Computed values

Q: What does DFT-LDA give for the (001) surface plane of Ge (germanium) (5.8 Å film, hydrogen-capped)?
A: The calculated bandgap is 1.83 eV.

Task: estimate the vdW-DF-cx result for monoclinic BaSr2CdFe2O6 in Cm.
Answer: calculated bandgap 0.00 eV

Task: estimate the PBE0 result for monoclinic Cd2Bi2S4IBr in Cm.
Answer: calculated bandgap 3.19 eV

Q: What does HSE06@PBE give for a (010)-oriented monoclinic Cd3ZnSe2Te2 surface in Cm (4.4 Å film)?
A: The calculated bandgap is 2.72 eV.

Q: What does DFT (PBEsol) give for a (11-20) surface slab of NaBiS2 (sodium bismuth sulfide) (about 8 Å thick ({110} on the underlying cubic axes), with Sb for the outermost Bi)?
A: The calculated bandgap is 1.69 eV.

Task: estimate the HSE06 hybrid DFT result for a (10-10) film of CaLi2 (about 11 Å thick, with Ba for the outermost Ca).
Answer: calculated bandgap 0.00 eV

In experiments on bulk MoN (hexagonal, ordered, P63mc), the band gap is 0 eV (a metal, no gap).
Task: estimate the DFT (PBE) result for a (11-20)-oriented WC-type molybdenum mononitride surface (10.1 Å film).
Answer: calculated bandgap 0.00 eV

Task: estimate the HSE03 result for a (11-20)-oriented rhombohedral PbCdSSe surface in R3m (8.2 Å film).
Answer: calculated bandgap 1.78 eV